Calculated properties

According to GGA-PBEsol, O on Se's site next to a vacancy of W in 2H-WSe2 in P63/mmc (2H polytype, at the measured lattice, charge -3, Cs symmetry) has a mean distance from O to 2 W neighbours (for the defect's O) of 1.949 Å.